Calculated properties

At the r2SCAN+rVV10 level, one Sb atom on free-standing monolayer 1T-PtSe2 with one Pt vacancy (where it lands from above, in a periodic sheet of 47 atoms) shows an E_HOMO vs. vacuum level on the side with the atom of -5.00 eV and a lowest unoccupied eigenvalue aligned to the electrostatic vacuum potential on the atom's side of -4.73 eV. According to HSE06 on r2SCAN+rVV10 geometries, Mg-substituted polar orthorhombic ZrO2 with Mg on 6.25% of cation sites and 3.12% of the O sites vacant to compensate it (stress-free, single Zr30Mg2O62 special quasirandom structure, collective polarization reversal through the nonpolar tetragonal intermediate) has a calculated energy gap (at the transition state) of 5.4 eV. At the rev-vdW-DF2//r2SCAN+rVV10 level, the reaction O-H* + Ru(tmm)(CO)3 → O-Ru(CO)3(tmm·H)* (Ru(tmm)(CO)3 = tricarbonyl(trimethylenemethane)ruthenium) at a full inhibitor layer of trimethoxy(propyl)silane (bound by Si(nPr)(OMe)3 + H* → SiC5H13O2* + CH4O; 1.8 per nm²) on TiN(111), with a full layer of O in the places of the next N, and H on one O in three (1.62 nm² cell) (remark: not checked against measurements; from a constrained structure, not a true saddle) shows a transition-state level, with the zero of energy at the separated reactants of 1.40 eV, an Ea from the adsorbed state of 1.90 eV and a change in transition-state energy on inhibition, inhibited minus uninhibited, most favourable site on each surface of 0.47 eV. According to r2SCAN, P incorporated on the Si sublattice neighboring O at an interstitial site (P(Si)–O(i)) in 4H-SiC (P63mc, #186) (ground-state structure at each charge state q) (remark: not checked against measurements) has a trap level Et − Ev (+/-) of 1.82 eV, a pressure coefficient of ε(+1/-1) − EV of 0 meV/GPa and a pressure dependence of the (+1/-1) level depth below EC, d(EC − ET)/dP of 2 meV/GPa. At the PBEsol level, Al,Ta-codoped polar orthorhombic ZrO2 (Pca2₁) with 12.5% Al and 12.5% Ta on the cation sites (fully relaxed, one Zr24Al4Ta4O64 special quasirandom structure (SQS), single-domain, x_1 along the long axis and x_3 along P, with P referenced to fluorite) (remark: not checked against measurements) shows a stiffness coefficient C44 of 67 GPa, a stiffness coefficient C55 of 48 GPa and a stiffness coefficient C66 of 88 GPa. According to r2SCAN, an unsupported Ø 0.44 nm nanowire with [100] axial orientation, made of As1 Nb1 (I41md, #109) (longitudinal transport at 300 K, one 3-atom NbAs2 unit per period) (remark: not checked against measurements; magnetic here, unlike the bulk, perhaps spuriously) has a conductance in the ballistic limit (Fermi energy shifted by -0.2 eV) of 2.01 G₀, a conductance in the ballistic limit (Fermi energy shifted by -0.1 eV) of 1.81 G₀, a conductance in the ballistic limit (Fermi energy shifted by +0.1 eV) of 1.02 G₀ and a conductance in the ballistic limit (Fermi energy shifted by +0.2 eV) of 1.00 G₀. According to PBE0-D3(BJ), the gas-phase reaction NbBr3 → NbBr2 + Br (remark: not checked against measurements) has a reaction enthalpy at 298 K of 354.6 kJ/mol and an entropy change on reaction at a temperature of 298 K and a pressure of 1 bar of 119 J/(mol K). According to ωB97X-D3(BJ), an intermediate of the gas-phase insertion MoO2Br2 + SiH2 → MoO2(SiH2Br)Br (singlet, with both the old and the new bonds) has a Mo–Br separation for the bond that undergoes scission in the reaction of 2.75 Å, a MBO(Mo–Br) for the bond broken during the reaction of 0.46, a r_Mo–Si (bond formed during the reaction) of 2.50 Å, a Mayer bond order for the molybdenum–silicon bond established in the course of the reaction of 0.84, a r_Si–Br (bond formed during the reaction) of 2.28 Å and a Mayer bond order for the silicon–bromine bond established in the course of the reaction of 0.91. At the HSE06 level, interstitial H in the near-interface region of a pseudomorphic Al0.25Ga0.75N/GaN(0001) heterostructure (5.0 Å into the Al0.25Ga0.75N from interface 1, the Ga face, (0001), of GaN against Al0.25Ga0.75N, bonded to 1 Ga + 1 N at charge +1, bonded to 1 Al + 2 Ga at charge -1) (remark: one site in one model; this method missed its lab check) shows an isotropic H-1 hyperfine coupling constant of the atom with the largest spin density, charge state 0 of 1181.2 MHz. At the a mean-field microkinetic model on rev-vdW-DF2 (worse than guessing on published processes) level, thermal ALD of CoAl on Al/Co-terminated CoAl(110) from Co(acac)3, then Al(N(CH3)2)3, then H2 (doses: 10 Pa for 2 s then 100 Pa for 10 s then 100 Pa for 10 s, with 5 s purges, acac: acetylacetonate) (remark: this model missed its lab check; the model has no sink for the precursor's carbon, so any that stays limits growth; self-limited growth, off the film's composition) shows a net number of Al atoms deposited per unit area per cycle at 400 °C of 6.6 atoms/nm² and a net number of Co atoms deposited per unit area per cycle at 400 °C of 0.67 atoms/nm². According to PBEsol ΔSCF on r2SCAN+rVV10 geometries, a Mo atom (in ClMoO2; bonded to 2 O and Cl, and to O of the surface) of the adsorbed product of the step O-H* + MoO2Cl2 → O-MoO2Cl* + HCl on hydroxylated rutile SnO2(110), with 4.7 terminal OH and 4.7 bridging OH per nm² (adsorbate coverage of 0.78 per nm²) (remark: its lab check passed, but had no case like this; its calibration, in a metal, may not carry over; the product may have lower forms; less sure, as electrons probably drifted into a level that the hole pulls down; functionals disagree widely; less sure for a transition metal in a compound) has a Mo 3d5/2 binding energy (referenced to the vacuum level of the adsorbate-free surface, calibrated to one measured line) of 236.97 eV. According to r2SCAN+rVV10, a free-standing (101) film of 6 cation layers cut from tetragonal (P42/nmc) ZrO2 (indexed on a 3.6 × 3.6 × 5.2 Å cell, bare, doped with 2 La for Zr and 1 O vacancy per 45 Å² cell, dopants in the middle layers) (remark: not checked against measurements; the doped film is only metastable) has an average ECN of La of 7.8, an average La bond length of 2.438 Å, a ⟨q_Bader⟩ of La of 2.14 e, a distance between the two closest La atoms of 3.59 Å, a d_min(La–V_O) of 4.03 Å and a mean change in the vectors of bonds distant from the dopant sites of 0.14 Å. According to r2SCAN+rVV10, one Na atom on substrate-free monolayer 1H-WSe2 with a W-centred vacancy complex that includes all six Se neighbours, three from each face (adsorbed state, relaxed) has a net atomic charge of Na from Bader analysis of 0.85 e, a m_Hirshfeld(Na) of 0.00 μ_B, a total magnetisation of 1 μ_B, a shortest Na-Se distance of 3.26 Å and a shortest Na-W distance of 3.56 Å. According to rev-vdW-DF2 with HSE06 band edges, B incorporated on the O sublattice (B(O)) in baddeleyite (ZrO2) (4e site, 3×Zr + 1×O coordination, d_avg = 2.21 Å, μi = μi(pure element)) (remark: an unsure finite-size correction; not checked against measurements) has an energy of defect formation with the Fermi level at the gap centre of 4.22 eV and a favored charge state for the Fermi level at the gap center of 5 e. According to RPBE//rev-vdW-DF2, CH2OH* dissociation to CHOH* + H* on the (110) face of the γ phase of TiAl, Al-terminated has a forward barrier Ea,fwd, referenced to the adsorbed reactant of 1.17 eV. At the r2SCAN-D4//PBE0-D3(BJ) level, gaseous RuF2 (remark: spin-orbit coupling is treated only roughly) shows an energy of the broken-symmetry triplet relative to the quintet of 63.2 kJ/mol. At the optB88-vdW//rev-vdW-DF2 level, H2 adsorbed on Ru(0001) precovered with 2.5 chd per nm² (1.59 nm² cell, chd: 1,3-cyclohexadiene) (remark: the same calculation in rev-vdW-DF2 missed its lab check on clean surfaces; an adsorbed state may be short-lived; it may split as it lands; the clean surface's cell may differ in width) shows a change in adsorption energy relative to the clean surface (positive = weaker binding) of 0.25 eV. At the scalar-relativistic Hartree-Fock level, the cadmium–platinum neutral-atom pair in isolation (different orbitals for different spins, lowest state found) (remark: unlike r2SCAN's) shows a number of spin-up minus spin-down electrons with the atoms 1.2 Å apart of 2, a number of spin-up minus spin-down electrons with the atoms 2.2 Å apart of 2 and a number of spin-up minus spin-down electrons with the atoms 2.4 Å apart of 2. According to vdW-DF2, InMe3 adsorbed on Mo(110), with half a layer of O in threefold hollows (2×1) (coverage 0.89 per nm², intact) (remark: not checked against measurements; at best metastable, as a reacted form is lower in r2SCAN+rVV10) has an energy of adsorption, negative when adsorption is favorable of -0.73 eV. According to r2SCAN+rVV10, polar orthorhombic (Pca21) Hf0.5Zr0.5O2 with Ce on 12.5% of the cation sites (stress-free, one quasi-random Hf14Zr14Ce4O64 cell, uniform polarization reversal with oxygen crossing the cation planes, through Pbcm) has a mean distance moved by the anions relative to the cations of 0.746 Å and an average effective charge carried by an anion during switching of -2.04 e. At the r2SCAN level, H at an interstitial site (H(i)) in zinc-blende GaAs (in the lowest-energy configuration along its migration path) (remark: this method missed its lab check) shows a relaxation volume for q = -1, EF at the VBM of 3.0 Å³ and an Ω_rel for q = -1 with EF at the conduction-band minimum of -14.7 Å³. According to PBEsol, In,Nb-codoped polar orthorhombic HfO2 (Pca2₁) with 12.5% In and 12.5% Nb on the cation sites (stress-free, Hf24In4Nb4O64 SQS supercell, one configuration) (remark: not checked against measurements) has a cell length a of 5.238 Å, a b-axis length of 5.009 Å and a cell parameter c of 5.048 Å. At the HSE06-D3(BJ)//r2SCAN+rVV10 level, the reaction O-H* + Hf(MeCp)2Me(OMe) → O-Hf(MeCp)2(OMe)* + CH4 (Hf(MeCp)2Me(OMe) = methoxo(methyl)bis(methylcyclopentadienyl)hafnium) on a-HfO2 with an OH site density of 6.7 sites/nm² (surface cell area 1.19 nm²) (remark: r2SCAN+rVV10 missed its lab check on barriers; a lower path may exist; one patch of a glass that a learned potential made) shows an Ea from the adsorbed state of 1.19 eV and a transition-state level, with the zero of energy at the separated reactants of -0.67 eV. At the scalar-relativistic LDA level, an isolated pair of neutral Ti and Ge atoms (lowest electronic state found, head-on collision, by centre-of-mass energy) (remark: not checked against measurements) shows a r_min at 1000 eV of 0.529 Å and a r_min at 3000 eV of 0.3683 Å.